{"formula": "diamond cubic Si", "sg": "Fd-3m", "case": "C on Si's site next to interstitial N, charge 0, spin 1/2, about C1 symmetry, nucleus: Si with 4 Si at 2.36 to 2.44 Å, 5.74 Å from the atom with the most spin", "xc": "HSE06 hybrid DFT", "remark": "the isotropic part lacks core polarization", "isotropic ²⁹Si hyperfine coupling a [MHz]": -65.5, "axial ²⁹Si hyperfine coupling b (A∥ = a + 2b) [MHz]": -4.99}
{"formula": "4H-silicon carbide", "sg": "P6_3mc", "case": "V_Si-Ti_Si complex, 4H polytype, charge -3, spin 1/2, on the hexagonal site of Si and the quasi-cubic site of Si, about C1 symmetry, nucleus: Si with 4 C at 1.83 to 1.91 Å, 1.83 Å from the atom with the most spin, the lower in isotropic coupling's size of 2 such", "xc": "DD-PBE0 on HSE06 geometries", "remark": "the isotropic part lacks core polarization", "isotropic ²⁹Si hyperfine coupling a [MHz]": 27.5, "axial ²⁹Si hyperfine coupling b (A∥ = a + 2b) [MHz]": 0.84}
{"formula": "α-quartz silica", "sg": "P3_221", "case": "F_O-F_O complex, charge -1, spin 1/2, about C1 symmetry, nucleus: Si with 4 O at 1.58 to 1.63 Å, 3.14 Å from the atom with the most spin", "xc": "PBEsol on HSE06 geometries", "remark": "this charge is never the stable one; the isotropic part lacks core polarization", "isotropic ²⁹Si hyperfine coupling a [MHz]": -34.1, "axial ²⁹Si hyperfine coupling b (A∥ = a + 2b) [MHz]": -1.78}
{"formula": "zircon-type hafnium silicate", "case": "V_Si-V_O complex, charge -3, spin 1/2, about Cs symmetry, nucleus: Si with 4 O at 1.62 Å, 3.64 Å from the atom with the most spin", "xc": "r2SCAN on HSE06 geometries", "remark": "the isotropic part lacks core polarization", "isotropic ²⁹Si hyperfine coupling a [MHz]": -21.1, "axial ²⁹Si hyperfine coupling b (A∥ = a + 2b) [MHz]": -0.97}
{"formula": "β-silicon nitride", "case": "V_N-Mg_Si complex, charge -2, spin 1/2, on the N site with 3 Si at a mean 1.73 Å, about Cs symmetry, nucleus: Si with 3 N at 1.77 to 1.78 Å, 2.95 Å from the atom with the most spin", "xc": "PBEsol on HSE06 geometries", "remark": "the isotropic part lacks core polarization", "isotropic ²⁹Si hyperfine coupling a [MHz]": -659, "axial ²⁹Si hyperfine coupling b (A∥ = a + 2b) [MHz]": -29.7}
{"formula": "zinc-blende SiGe", "sg": "F-43m", "case": "vacancy of Ge next to interstitial F, an ordered alloy, charge -2, spin 1/2, about Cs symmetry, nucleus: Si with 4 Ge at 2.40 Å, 6.13 Å from the atom with the most spin, mean of 2 alike", "xc": "r2SCAN on HSE06 geometries", "remark": "the isotropic part lacks core polarization", "isotropic ²⁹Si hyperfine coupling a [MHz]": -12.4, "axial ²⁹Si hyperfine coupling b (A∥ = a + 2b) [MHz]": -1.21}